Computed values

Q: What does EV93 give for P substituting for S in Na2BeS2 [C2/c] (1 in 12)?
A: The total magnetization of the cell is 1.006 Bohr magnetons and the maximum local spin moment is 0.325 Bohr magnetons.

Q: What does GGA-PBEsol give for Sc at the Ca position in CaO (calcia) (1 out of 16) (remark: doubtful: the moment doesn't fit the electron count, so bands are partly filled on this k-mesh)?
A: The total magnetization of the cell is 0.778 Bohr magnetons and the maximum local spin moment is 0.110 Bohr magnetons.

Q: What does optPBE-vdW give for a neutral Sc vacancy (site 3 of 3) in Y2Sc5InN8 [C2/m] (32-atom cell) (remark: doubtful: the moment doesn't fit the electron count, so bands are partly filled on this k-mesh)?
A: The total magnetization of the cell is 1.73 Bohr magnetons and the maximum local spin moment is 0.354 Bohr magnetons.

Task: estimate the r²SCAN result for Cd at the vanadium position in orthorhombic V2MgO5 [Cmcm, #63] (8.33% Cd substitution).
Answer: total magnetization of the cell 9 Bohr magnetons and maximum local spin moment 1.003 Bohr magnetons

Task: estimate the r²SCAN+D3(BJ) result for F at the O position (site 2 of 3) in monoclinic GeS2O8 [C2/m, #12] (1 out of 24).
Answer: total magnetization of the cell 1 Bohr magnetons and maximum local spin moment 0.271 Bohr magnetons

Q: What does BEEF-vdW give for In substituting for Ta in Ba4Ta2O9 [P63/m] (1 in 4)?
A: The total magnetization of the cell is 2 Bohr magnetons and the maximum local spin moment is 0.423 Bohr magnetons.

Task: estimate the vdW-DF-cx result for a neutral Y vacancy in LaYAl2O6 [Imm2] (40-atom cell).
Answer: total magnetization of the cell 2.966 Bohr magnetons and maximum local spin moment 0.355 Bohr magnetons

Task: estimate the r²SCAN+rVV10 result for O at the N position (site 5 of 6) in triclinic WBaN3 [P1, #1] (1 out of 18).
Answer: total magnetization of the cell 1 Bohr magnetons and maximum local spin moment 0.240 Bohr magnetons